Calculated properties

When Hg2O5Re (P2_1/c, No. 14) is calculated with r²SCAN, the net magnetic moment μ is 0.00 Bohr magnetons per atom.

When Al2KNaS2Te2 (P42_12, No. 90) is calculated with r²SCAN+rVV10, the net magnetic moment μ is 0.00 Bohr magnetons per atom.

When CuLi3Mg4Mo12Na12O48 (R-3, No. 148) is calculated with r²SCAN, the net magnetic moment μ is 0.00 Bohr magnetons per atom.

We ran r²SCAN on MgN6Ta5 (P6_3/mmc, No. 194) and found that its net magnetic moment μ is 0.00 Bohr magnetons per atom.

When Al2N8Sn3Zn3 (Pc, No. 7) is calculated with r²SCAN+rVV10, the net magnetic moment μ is 0.00 Bohr magnetons per atom.

When HMgP (P4_2/mbc, No. 135) is calculated with HSE06, the net magnetic moment μ is 0.00 Bohr magnetons per atom.

We ran optB86b-vdW on BiGeTe3 (R-3, No. 148) and found that its net magnetic moment μ is 0.00 Bohr magnetons per atom.

When CdTi3 (Pm-3n, No. 223) is calculated with r²SCAN, the net magnetic moment μ is 0.00 Bohr magnetons per atom.

When Be2ScSi2Zr (P-3m1, No. 164) is calculated with r²SCAN, the net magnetic moment μ is 0.00 Bohr magnetons per atom.

When Ga2Ge2MoTi (P-1, No. 2) is calculated with r²SCAN, the net magnetic moment μ is 0.00 Bohr magnetons per atom.

When LuAl26B54 (R-3m) is calculated with PBEsol, the net magnetic moment μ is 0.00 Bohr magnetons per atom.

We ran r²SCAN on AlBMgO4 (P1, No. 1) and found that its net magnetic moment μ is 0.00 Bohr magnetons per atom.

We ran HSE06+D3 on SbSiTe3 (R-3) and found that its net magnetic moment μ is 0.00 Bohr magnetons per atom.

When Hf3Si4AsTe (Pmmn) is calculated with r²SCAN, the net magnetic moment μ is 0.00 Bohr magnetons per atom.

When InLiSe2 (R-3m, No. 166) is calculated with r²SCAN+rVV10, the net magnetic moment μ is 0.00 Bohr magnetons per atom.

We ran r²SCAN+rVV10 on Bi4LaTi3 (Fmmm, No. 69) and found that its net magnetic moment μ is 0.00 Bohr magnetons per atom.